According to HSE06-D3(BJ)//r2SCAN+rVV10, the etch step (*O)2Si(OH)2 + H2O(g) + H2O(g) → (*O)Si(OH)3 + *OH + H2O(g) (H2O breaking the Si-O back bond, with a second H2O as the proton's relay; once the site has reacted with 1 H2O) on hydroxylated α-quartz SiO2(10-10) with 7.6 vicinal silanols nm⁻² (cell area 1.31 nm²) (remark: not checked against measurements) has a coadsorption energy E_coads of both reactant molecules (negative = bound) of -1.32 eV, a reaction energy from separated reactants to separated products of 0.30 eV, a ΔE_rxn (separated reactants → separated products, best site found) of -0.28 eV and an energy of the adsorbed products relative to the separated reactants of -0.15 eV.
According to RPBE//r2SCAN+rVV10, the etch step (*N)SiF3 + HF(g) + H2O(g) → *NH + H2O(g) + SiF4(g) (HF breaking the last Si-N back bond, with H2O as the proton's relay; once the site has reacted with 2 HF; the site also has a dative bond to *NH2) on β-Si3N4(10-10) with a mixed termination of 4.5 NH2 nm⁻² and 4.5 NH nm⁻² (cell area 1.32 nm²) (remark: not checked against measurements) has a coadsorption energy E_coads of both reactant molecules (negative = bound) of -0.71 eV, a reaction energy from separated reactants to separated products of -1.07 eV, an energy of the adsorbed products relative to the separated reactants of -1.31 eV and an energy to remove the two co-adsorbed product molecules to the gas phase of 0.24 eV.
At the rev-vdW-DF2//r2SCAN+rVV10 level, the etch step (*Ge)(*GeH)2Ge(OH) + H2O(g) + H2O(g) → (*Ge)(*GeH)Ge(OH)2 + *GeH2 + H2O(g) (H2O breaking the Ge-Ge chain bond, with a second H2O as the proton's relay) on Ge(110):H (1 H per top Ge) (cell area 1.36 nm²) (remark: not checked against measurements) shows a coadsorption energy E_coads of both reactant molecules (negative = bound) of -0.82 eV, a reaction energy from separated reactants to separated products of 0.94 eV, an energy of the adsorbed products relative to the separated reactants of 0.66 eV and a desorption energy E_des of the volatile product of 0.28 eV.